First-principles data

B2 FeRh (Pm-3m) by GGA-PBEsol -> minority-spin electron-phonon coupling constant λ 1.03, spin-resolved λtr for the minority channel 1.04